HSE06 on r²SCAN geometries run on amorphous In-Ga oxide (In:Ga = 1:5), Ga atom (bonded to 4 O at 1.85 to 1.89 Å), defect-free, quenched sample 6 (remark: such values missed their lab check; a learned potential made the glass) finished: ⁷¹Ga quadrupolar coupling constant C_Q = 25.0 MHz